Calculated properties

r2SCAN+U gives monoclinic CePb2RbBr8 [P2/m, No. 10] a net magnetic moment μ of 0.08 μB/atom. r2SCAN meta-GGA gives hexagonal Mn12Ca2P7 [P-6, No. 174] a net magnetic moment μ of 0.10 μB/atom. r2SCAN meta-GGA predicts that trigonal V8TaHf3 [P3m1, No. 156] has a net magnetic moment μ of 0.29 μB/atom. r2SCAN+rVV10 predicts that trigonal NbAgRbBr6 [P-31c, No. 163] has a net magnetic moment μ of 0.11 μB/atom. r2SCAN+U gives rhombohedral SnMnLi2Cl6 [R3, No. 146] a net magnetic moment μ of 0.00 μB/atom. r2SCAN meta-GGA gives orthorhombic CrMgN2 [Pna21, No. 33] a net magnetic moment μ of 0.50 μB/atom. r2SCAN+U predicts that Na2V3O5(PO4)2 [Pccn] has a net magnetic moment μ of 0.05 μB/atom. r2SCAN meta-GGA predicts that tetragonal Ni9Mn2Hf [P4/mmm, No. 123] has a net magnetic moment μ of 0.94 μB/atom.